| crystal | space group | case | theory | remark | result |
|---|---|---|---|---|---|
| AgTlTe | Pnma | - | HSE06 hybrid DFT | - | calculated minimum direct energy gap 1.207 eV |
| PdNi2Ga | P4/mmm | - | BLYP | - | average DOS within approximately ±0.2 eV of the Fermi level 0.933 states/eV per atom; ⟨vF⟩ 2.391 10⁵ m/s; spin polarization near the Fermi level -56.12 %; largest atomic spin magnetic moment 0.361 μ_B |
| rock-salt InP | Fm-3m | +0.5% biaxial strain in the (110) plane | vdW-DF-C09 | - | min. optical phonon freq. at Γ (imag. as negative) 161.5 cm-1 |
| AuGeAs2 | C2/m, #12 | - | BLYP | - | average DOS within approximately ±0.2 eV of the Fermi level 0.399 states/eV per atom; ⟨vF⟩ 7.888 10⁵ m/s |
| Sn2ZrHfS8 | I-4m2, #119 | - | GAM | doubtful | directional harmonic mean hole mass ⟨1/mh*⟩⁻¹ 2.379 m_0 |
| AlCuHf2 | Amm2, #38 | - | r2SCAN meta-GGA | - | formation enthalpy -0.27 eV atom⁻¹ |
| TiSe2I2 | C2/m, #12 | - | r2SCAN+D3(BJ)-ATM | - | volume per atom 30.5 Å3/atom |
| HfTiZrN3 | Imm2, #44 | - | GGA-PBEsol | - | min. optical phonon freq. at Γ (imag. as negative) 152.8 cm-1; electron-phonon coupling constant λ 0.792; electronic mean free path at T = 300 K 3.941 nm |
| Sn8AgIn | C222, #21 | - | r2SCAN meta-GGA | - | volume per atom 27.0 Å3/atom |
| AuZr2As4 | P-4m2, #115 | - | r2SCAN meta-GGA | - | formation enthalpy -0.78 eV atom⁻¹ |
| K3CsH4S4 | R3m, #160 | - | GGA-PBEsol | - | average high-frequency dielectric constant 2.980; isotropically averaged refractive index n(λ → ∞) 1.726; refractive index difference ne − no -0.077 |
| ZnNiAgSr | R3m, #160 | - | GGA-PBEsol | - | bulk elastic modulus 57 GPa |
| SnInPt10 | C2/m, #12 | - | r2SCAN meta-GGA | - | average DOS within approximately ±0.4 eV of the Fermi level 0.793 states/eV per atom; maximum phonon frequency at Γ (simulation cell) 187.3 cm-1; mixing enthalpy with respect to C2/m Pt5In and C2/m Pt5Sn -2.931 meV/atom |
| Sc3C2 | R-3m | on the lattice of Sc3N2 | HISS | - | calculated band gap Eg 0.00 eV |
| BaYF5 | P4/mmm | -2.25% biaxial strain in the (001) plane | r2SCAN+D3(BJ) | - | min. optical phonon freq. at Γ (imag. as negative) 96.78 cm-1; average high-frequency dielectric constant 2.575; isotropically averaged refractive index n(λ → ∞) 1.605; refractive index difference ne − no -0.020 |
| CdNa2Te2 | P3m1, #156 | - | PET-OMAD-S (machine-learned potential) | - | volume per atom 30.0 Å3/atom |
| lithium tetrathioantimonate | P-43m, #215 | - | r2SCAN meta-GGA | - | formation enthalpy -0.99 eV atom⁻¹ |
| AlFe6Ge | P4/mmm, #123 | - | GGA-PBEsol | - | calculated band gap Eg 0.00 eV |
| PbPdF6 | R-3, #148 | -1% biaxial strain in the (0001) plane | HSE06 hybrid DFT | doubtful: it relaxed to a cell whose proportions differ from the given one's by over 8% | min. optical phonon freq. at Γ (imag. as negative) 65.68 cm-1 |
| Mg4PbTe2SSe2 | Cm, #8 | - | HSE06 hybrid DFT | - | calculated band gap Eg 2.03 eV |
| Ga4PNSb2 | Pmm2 | - | SevenNet-0 (machine-learned potential) | doubtful: it relaxed to a cell whose proportions differ from the given one's by over 8% | bulk elastic modulus 44 GPa |
| IrSrGe2 | R-3m, #166 | +2.25% biaxial strain in the (0001) plane | GGA-PBEsol | without LO-TO splitting | top zone-centre optical mode 183 cm-1 |
| Ti6Hf2NbIn3 | Cmmm | - | r2SCAN meta-GGA | - | average distance between Hf and its 8 nearest neighbours 2.905 Å |
| Hf3S5Se | Cm, #8 | - | rVV10 | - | volume per atom 23.3 Å3/atom |